Computed values

Crystal & Functional & Distance to the nearest Rh atom (at the step's foot) [Å] & Bader charge (at the step's foot) [e] & Magnitude of its Hirshfeld spin moment (at the step's foot) [μB] \\
\hline
single Pd adatom at a close-packed step of Rh(100) & PBEsol & 2.59 & -0.07 & 0.00 \\